Task: estimate the a constant relaxation time in r2SCAN with spin-orbit coupling result for OsAs₂Se (P2₁/c) (temperature: 300).
Answer: thermopower of the undoped material at 300 K 77 uV/K